First-principles data

(101) Ag1 Ca5 Pd4 surface (space group P4/mmm, #123), 6.9 Å slab; r²SCAN; surface energy: 1.11 J/m²
(100) Co2 Ni1 W1 surface (space group I-4m2, #119), 7.1 Å slab; GGA-PBEsol; surface energy: 3.33 J/m²
(110) Al5 Rh4 Ru1 surface (space group P4/mmm, #123), 8.4 Å slab; HSE12 (remark: doubtful: it includes the strain energy of another functional's geometry); surface energy: 2.37 J/m²
KTlCl2 (space group Fm-3m), (110) surface, 8.0 Å film; r²SCAN; surface energy: 0.21 J/m²
Ag3BrI2 (space group Imm2), (100) surface, 11.3 Å film; r2SCAN+D4; surface energy: 0.18 J/m²
(10-11) As2 O6 Sr1 surface (space group P63/mcm, #193), 7.9 Å slab; HSE03 (remark: doubtful: it includes the strain energy of another functional's geometry); surface energy: 0.71 J/m²
(0001) hexagonal LaH3O3 surface, 3.8 Å slab; r²SCAN; surface energy: 0.49 J/m²
(110) Au2 Cu1 Ti1 surface (space group P4/mmm, #123), 8.4 Å slab; LDA (remark: doubtful: it includes the strain energy of another functional's geometry); surface energy: 1.68 J/m²
(101) Sn1 V1 W1 surface (space group I4/mmm, #139), 6.2 Å slab; r²SCAN; surface energy: 2.17 J/m²
CsMoO3 (space group P21/m), (110) surface, 8.0 Å film; HSE (remark: doubtful: it includes the strain energy of another functional's geometry); surface energy: 0.29 J/m²
(11-20) Ni4 Sn2 Y1 Zn1 surface (space group R-3m, #166), 8.4 Å slab; LDA (remark: doubtful: it includes the strain energy of another functional's geometry); surface energy: 1.76 J/m²
(10-10) NiAs-type nickel polonide surface, 10.8 Å slab; LDA; surface energy: 0.86 J/m²
Ag7Cu (space group Cmmm), (100) surface, 19.4 Å film; GGA-PBEsol; surface energy: 1.25 J/m²
Y3NiGa3Sn2 (space group P-62m), (10-10) surface, 6.2 Å film; SOGGA (remark: doubtful: it includes the strain energy of another functional's geometry); surface energy: 1.08 J/m²
(110) Nb1 O4 V1 surface (space group C2/m, #12), 7.3 Å slab; N12 (remark: doubtful: it includes the strain energy of another functional's geometry); surface energy: 0.67 J/m²
(100) Ba2 Cl1 In1 O3 surface (space group P4/nmm, #129), 4.2 Å slab; r²SCAN; surface energy: 0.71 J/m²
(110) Bi1 Ni1 O4 surface (space group I41md, #109), 7.1 Å slab; r²SCAN; surface energy: 0.85 J/m²
(010) scandium sesquitelluride surface (space group Immm, #71), 11.5 Å slab; HSE; surface energy: 0.25 J/m²
TiCo3 (space group P63/mmc), (0001) surface, 10.3 Å film; EAM (force field); surface energy: 1.83 J/m²
(010) Hg1 Se2 Zn1 surface (space group Cm, #8), 8.3 Å slab; r²SCAN; surface energy: 0.27 J/m²
(110) La2 Ni1 surface (space group C2/m, #12), 3.5 Å slab; PET-OMat-S (machine-learned potential); surface energy: 0.85 J/m²
(110) Ag1 Al2 Ti1 surface (space group P4mm, #99), 4.2 Å slab; r2SCAN+SOC (remark: doubtful: it includes the strain energy of another functional's geometry); surface energy: 1.33 J/m²
(11-20) Ir1 Pd5 surface (space group P-6m2, #187), 5.5 Å slab; PET-MAD-S 1.6 (machine-learned potential); surface energy: 1.91 J/m²
(110) Au1 Mg4 Pd5 surface (space group P4/mmm, #123), 9.1 Å slab; r²SCAN; surface energy: 1.16 J/m²
(010) Co5 Ga6 Ni1 surface (space group Cmmm, #65), 18.1 Å slab; GGA-PBEsol; surface energy: 1.56 J/m²
(010) Ga2 La1 Zn5 surface (space group Immm, #71), 14.1 Å slab; HSE12s (remark: doubtful: it includes the strain energy of another functional's geometry); surface energy: 0.97 J/m²
(10-10) Mg3 Pt1 Ru2 Sn3 surface (space group P-62m, #189), 6.5 Å slab; GGA-PBEsol; surface energy: 1.34 J/m²
TiIrCoAl (space group P4mm), (110) surface, 8.5 Å film; SG4 (remark: doubtful: it includes the strain energy of another functional's geometry); surface energy: 1.98 J/m²
(010) Cs1 F3 Na2 surface (space group Immm, #71), 9.1 Å slab; r2SCAN+SOC; surface energy: 0.34 J/m²
ZrMnPt2 (space group I-4m2), (100) surface, 7.8 Å film; r²SCAN (remark: doubtful: it includes the strain energy of another functional's geometry); surface energy: 2.21 J/m²
Ti3Pd3Ge2Si (space group P-62m), (10-10) surface, 5.7 Å film; r2SCAN+D3(BJ)+SOC (remark: doubtful: it includes the strain energy of another functional's geometry); surface energy: 2.45 J/m²
(101) Ni4 Rh1 surface (space group I4/m, #87), 9.0 Å slab; optB88-vdW (remark: doubtful: it includes the strain energy of another functional's geometry); surface energy: 2.80 J/m²